Simulation summary

DFT-r2SCAN gives the 30° basal-plane Shockley partial in zinc oxide (P6$_{3}$mc, no. 186) (Burgers vector 1/3⟨1-100⟩, line along ⟨11-20⟩, glide plane (0001), core structure: glide set, unreconstructed, dipole array with cores 15 Å apart) (remark: not checked against measurements) a lower end of the bond-angle range at the O core of 89 deg, a maximum bond angle at the O core of 134 deg, a lowest Voronoi volume change per atom with respect to the bulk, O core of -2.6 % and a most positive relative deviation of an atom's Voronoi cell volume from its bulk value at the O core of 10.1 %.